r²SCAN predicts that KH4F5 (I41/a, tetragonal) has an elastic constant (C11) of 21.4 GPa, an elastic constant (C12) of 12.1 GPa, an elastic constant (C13) of 10.4 GPa, an elastic constant (C33) of 21.0 GPa, an elastic constant (C44) of 7.8 GPa and an elastic constant (C66) of 9.2 GPa.
r²SCAN gives the thorium magnesium germanide ThMgGe2 (I4/mmm, tetragonal) a quadrupole coupling size (Mg) of 1.03 MHz and a highest NQR line (Mg) of 0.308 MHz.
HSE predicts that Cs2SrMgF6 (P4/mmm) has a calculated band gap of 8.60 eV.
r2SCAN+rVV10 gives RuBrCl2 (Ama2, orthorhombic) an energy of formation of -0.68 eV per atom.
r²SCAN gives La2IrAgAl (P21/m) a mean Bader charge (La) of 1.35 e, a mean Bader charge (Ir) of -2.10 e, a mean Bader charge (Ag) of -1.53 e and a mean Bader charge (Al) of 0.92 e.
r²SCAN gives Y8RuPd2 intermetallic (C2/m, monoclinic) a states at the Fermi level per eV per atom of its element (Y 4d) of 0.97, a states at the Fermi level per eV per atom of its element (Ru 4d) of 0.31 and a states at the Fermi level per eV per atom of its element (Pd 4d) of 0.19.
r²SCAN predicts that Ti2V2Mo3 (R-3m) has a bulk modulus of 177 GPa.
r2SCAN+rVV10 gives the copper neptunium chloride CuNpCl6 (C2/m, monoclinic) a nearest neighbours (Cu–Cl) of 2.32 Å and a nearest neighbours (Np–Cl) of 2.53 Å.
r²SCAN predicts that Ce3Pb2Sn5 intermetallic (Cmmm, orthorhombic) has a nearest neighbours (Sn–Sn) of 3.01 Å, a nearest neighbours (Ce–Sn) of 3.29 Å and a nearest neighbours (Pb–Sn) of 3.29 Å.
r2SCAN+rVV10 gives C20H16ClNO (P-1, triclinic) an electron density of states mass of 4.7 m_e, an effective density of conduction states at 300 K of 2.5e+20 per cm³, a distance to the next conduction band of 0.02 eV, a hole mass of 21 m_e, a hole density of states mass of 11 m_e and an effective density of valence states at 300 K of 9.1e+20 per cm³.
r²SCAN predicts that Ir4Ge5 (P-4c2) has a distance to the next valence band of 0.76 eV.
r²SCAN predicts that NaY(BH4)4 (Cmcm, orthorhombic) has a density of 1.23 g/cm³.